First-principles data

Calculations on In2GeTe4 (space group I-4m2) with PBEsol yield an enthalpy of formation of -0.11 eV per atom.

Calculations on Mn2Mg5Ga (space group Pbam) with r2SCAN yield an enthalpy of formation of 0.01 eV per atom.

Calculations on TiAgCuAl (space group F-43m) with RPA@r²SCAN yield an enthalpy of formation of -0.14 eV per atom.

Calculations on LuGaO3 (space group Imma) with SevenNet-0+D3(BJ) (machine-learned potential) yield an enthalpy of formation of -2.81 eV per atom.

Calculations on Ti4NbGa3 (space group I4/mmm) with LDA yield an enthalpy of formation of -0.46 eV per atom.

Calculations on Pt7AuSn (space group Imm2) with MACE-MPA-0 (machine-learned potential) yield an enthalpy of formation of -0.11 eV per atom.

Calculations on ordered KTe0.75Se0.25 (space group Pm) with PET-OMat-S (machine-learned potential) yield an enthalpy of formation of -0.85 eV per atom.

With optB88-vdW, we obtain for SnSeTe (space group C2/m) an enthalpy of formation of -0.17 eV per atom.